First-principles data

Crystal & Theory & Shortest bond from adsorbate B to surface Mo [Å] & Shortest bond from adsorbate H to surface Mo [Å] & Shortest bond from adsorbate O to surface Mo [Å] & B-H bond length within the adsorbate [Å] & B-O bond length within the adsorbate [Å] & O-H bond length within the adsorbate [Å] \\
\hline
BHOH on Mo(321) & rev-vdW-DF2 & 2.27 & 1.85 & 2.27 & 1.33 & 1.48 & 0.98 \\